Relaxed structures from a DFT study of Os on In's site in In2O3 (Ia-3); on the In site with 6 O at a mean 2.18 Å

They can include metastable forms, forms that only their symmetry keeps from distorting, and reference structures, such as a clean host or a free molecule. Many lattices were held, and may come from another functional. Learned potentials proposed many of the starting structures, and made any amorphous part.

A supercell with the defect (63 In, 96 O and 1 Os atoms, charge +2, net moment 3 μB), relaxed in HSE06:
160
Lattice="0 -10.157 -10.157 0 -10.157 10.157 -10.157 0 10.157" pbc="T T T"
In -2.196 -10.164 -7.596
O -0.973 -11.574 -6.49
O -1.403 -8.807 -6.11
In -2.55 -12.36 -5.077
In 0 -5.079 -5.079
O -1.419 -13.889 -4.113
O -3.647 -8.817 -4.124
O -4.113 -11.576 -3.732
O -1.348 -11.128 -3.692
O -0.968 -6.507 -3.744
In -2.203 -15.234 -2.55
In -2.197 -5.093 -2.551
In -2.883 -10.156 -2.546
In -0.006 -17.753 -2.196
In -5.077 -12.707 -2.203
O -3.732 -14.271 -1.418
O -6.492 -11.13 -1.416
O -1.346 -9.19 -1.425
O -4.111 -8.741 -1.351
O -0.955 -3.652 -1.354
O -0.971 -13.85 -1.348
O -1.417 -16.649 -0.973
O -3.693 -11.505 -0.971
O -1.416 -6.415 -0.972
In -0.006 -15.238 0.012
In -2.546 -13.04 0.001
In -7.596 -12.354 -0.006
In 0 -10.157 0
In -5.081 -10.145 -0.006
In -2.537 -7.961 -0.004
In -5.078 -5.078 0
In -2.54 -2.9 -0.039
Os 0 0 0
O -1.29 -1.253 0.814
O -3.653 -16.581 0.977
O -1.425 -11.502 0.967
O -6.504 -8.803 0.954
O -3.65 -6.413 0.968
O -0.815 -19.023 1.253
O -4.124 -13.805 1.341
O -6.11 -11.56 1.35
O -8.904 -10.97 1.291
O -0.967 -8.732 1.345
O -4.096 -3.643 1.334
O -1.351 -14.268 1.416
O -3.741 -9.185 1.416
O -6.423 -6.042 1.434
O -1.35 -4.047 1.403
In -0.004 -12.694 2.196
In -5.064 -7.606 2.197
In -2.885 -15.226 2.545
In -2.196 -10.153 2.537
In -7.257 -10.117 2.54
In -2.884 -5.066 2.537
In -5.09 -12.693 2.884
In -10.118 -7.617 2.899
In -0.001 -7.611 2.883
In -5.088 -2.545 2.885
O -1.334 -16.218 3.643
O -1.341 -6.033 3.648
O -4.104 -16.654 3.733
O -6.425 -14.261 3.661
O -9.18 -13.81 3.732
O -0.972 -11.573 3.741
O -3.744 -11.124 3.65
O -8.803 -9.203 3.653
O -6.043 -8.723 3.734
O -4.102 -6.493 3.734
O -6.423 -4.102 3.664
O -3.732 -0.976 3.653
O -3.664 -13.891 4.102
O -6.514 -11.491 4.096
O -1.416 -8.806 4.111
O -8.724 -6.423 4.115
O -3.661 -3.733 4.105
In -2.537 -17.43 5.066
In -5.077 -15.234 5.08
In -7.612 -13.042 5.088
In -2.551 -12.354 5.064
In -10.145 -10.163 5.076
In -5.079 -10.157 5.078
In -0.012 -10.151 5.081
In -7.607 -7.96 5.093
In -2.545 -7.272 5.069
In -5.08 -5.08 5.078
In 0 -5.078 5.078
In -7.62 -2.884 5.091
In -5.078 0 5.078
O -1.434 -13.891 6.042
O -8.741 -11.508 6.046
O -6.497 -16.581 6.053
O -3.643 -8.823 6.061
O -6.493 -6.423 6.055
O -6.055 -13.821 6.423
O -4.115 -11.591 6.423
O -9.185 -8.741 6.416
O -0.977 -6.504 6.424
O -6.053 -3.661 6.425
O -6.424 -19.337 6.504
O -3.734 -16.212 6.493
O -8.816 -14.281 6.51
O -1.354 -11.111 6.504
O -6.413 -9.189 6.507
O -3.732 -6.053 6.497
O -8.823 -4.096 6.514
In -5.069 -17.769 7.272
In -10.156 -12.703 7.274
In -0.04 -12.698 7.257
In -5.066 -7.621 7.273
In -7.273 -15.247 7.621
In -7.961 -10.161 7.621
In -2.901 -10.197 7.616
In -7.272 -5.088 7.612
In -5.093 -12.708 7.961
In -10.153 -7.62 7.961
O -3.734 -14.272 8.723
O -6.416 -11.129 8.742
O -8.806 -6.046 8.741
O -6.061 -16.67 8.823
O -8.807 -16.267 8.754
O -9.19 -11.582 8.812
O -4.046 -8.754 8.808
O -6.033 -6.51 8.816
O -1.253 -9.345 8.867
O -9.344 -1.291 8.905
O -6.507 -13.901 9.19
O -3.653 -11.51 9.203
O -8.732 -8.812 9.19
O -6.504 -3.733 9.181
O -8.867 -19.061 9.343
In -10.151 -5.076 10.145
In -7.617 -17.414 10.197
In -7.62 -12.353 10.161
In -5.076 -10.169 10.163
In -2.56 -7.961 10.164
In -7.611 -7.274 10.156
In -5.078 -5.079 10.157
O -8.741 -13.899 11.129
O -6.464 -8.809 11.128
O -8.74 -3.666 11.13
O -9.202 -16.661 11.511
O -6.046 -11.573 11.508
O -9.186 -6.464 11.505
O -8.812 -11.124 11.582
O -3.667 -9.185 11.574
O -6.425 -6.044 11.576
In -5.08 -7.607 12.36
In -10.151 -2.56 12.353
In -7.96 -15.221 12.708
In -7.274 -10.158 12.703
In -7.954 -5.08 12.707
O -9.189 -13.807 13.901
O -8.809 -9.186 13.85
O -6.044 -8.738 13.889
O -6.51 -11.497 14.281
O -8.739 -6.425 14.271
In -7.607 -7.954 15.234
O -8.754 -11.507 16.268
O -9.184 -8.74 16.648
In -7.96 -10.15 17.753
